First-principles data

hybrid DFT (HSE06) predicts that a Si_Ga center (site 2 of 2) in rhombohedral In2GaN3 (R3) (1-in-8 replacement) has a computed widest gap near the Fermi level of 1.116 eV and a computed gap between filled and empty levels of 0.000 eV. DD-RSH-CAM gives CsGeBiBr6 (P312) a computed widest gap near the Fermi level of 4.617 eV and a computed gap between filled and empty levels of 4.617 eV. DFT (PBEsol) gives triclinic Ga7AlSiAs7 (P1) (two dopants in close proximity) a computed widest gap near the Fermi level of 0.645 eV and a computed gap between filled and empty levels of 0.000 eV. DD-r2SCANH gives monoclinic MgLa2HfO6 (P21/c) a computed widest gap near the Fermi level of 7.172 eV and a computed gap between filled and empty levels of 7.172 eV.